Computed values

At the SevenNet-0 (machine-learned potential) level, Mn2IrCo2CuAl2 [Fmm2] shows a bulk modulus B0 of 146 GPa.

At the PET-OMat-S (machine-learned potential) level, RhCu2Al4 [Cmmm, orthorhombic] shows a volume of 14.5 Å^3/atom.

According to SevenNet-0 (machine-learned potential), CrMo4Ni [P3m1, trigonal] (remark: without LO-TO splitting) has a highest-frequency Γ mode without LO–TO splitting of 263 cm^-1.

According to DFT-r2SCAN, magnesium orthotitanate (Mg2TiO4) [P4_122, tetragonal] has a heat of formation of -3.22 eV/atom. As measured, Mg2TiO4 (Fd-3m) has a formation enthalpy of -2164 kJ/mol (298 K).